GGA-PBE run on Nowotny–Juza lithium zinc arsenide finished: calculated energy band gap = 0.53 eV; vs measured: band gap = 1.51 eV
r²SCAN run on tetragonal caesium superoxide (space group I4/mmm, No. 139), (100) surface plane, 8.9 Å slab finished: calculated energy band gap = 0.00 eV